Simulation summary

When the gallium vacancy at the full screw dislocation in GaAs (gallium arsenide) in F-43m (Burgers vector 1/2⟨110⟩, line along ⟨110⟩, core structure: glide set, reconstructed with a double period, one defect per 16.0 Å of line) is calculated with HSE06 on r²SCAN geometries (remark: not checked against measurements), the most stable charge state at the dislocation core with the Fermi level at mid-gap is -1 e, the ground-state charge of the defect in bulk material away from the dislocation, E_F at the middle of the band gap is -2 e, the charge transition level ε(+1/-1) at the dislocation core, relative to the bulk VBM is 0.46 eV, the ε(+3/+1) − E_VBM in the bulk is 0.19 eV, the ε(+1/-2) − E_VBM in the bulk is 0.51 eV and the ε(-2/-3) − E_VBM in the bulk is 0.71 eV.
When interstitial Ge at the perfect 60° dislocation in Si in Fd-3m (Burgers vector 1/2⟨110⟩, line along ⟨110⟩, glide plane (111), core structure: glide set, with a 5/7 ring and its core atoms paired along the line, one defect per 15.4 Å of line) is calculated with HSE06 on r²SCAN geometries (remark: not checked against measurements), the most stable charge state at the dislocation core with the Fermi level at mid-gap is 0.00 e, the ground-state charge of the defect in bulk material away from the dislocation, E_F at the middle of the band gap is 2 e and the ε(+2/0) − E_VBM in the bulk is 0.63 eV.
We ran DFT-r2SCAN on a single interstitial Ge atom in a-La2O3 (Fermi level at mid-gap) (remark: not checked against measurements; a learned potential made the glass) and found that its energetically favoured charge state is 2 e.
When interstitial H atom at an edge-type threading dislocation (a-type) in AlN (aluminum nitride) in P6_3mc (Burgers vector 1/3⟨11-20⟩, line along [0001], glide plane (1-100), core structure: 4 ring, one defect per 10.0 Å of line) is calculated with HSE06 on r²SCAN geometries (remark: not checked against measurements), the most stable charge state at the dislocation core with the Fermi level at mid-gap is 1 e, the ground-state charge of the defect in bulk material away from the dislocation, E_F at the middle of the band gap is 1 e, the charge transition level ε(+1/-1) at the dislocation core, relative to the bulk VBM is 2.95 eV and the ε(+1/-1) − E_VBM in the bulk is 3.23 eV.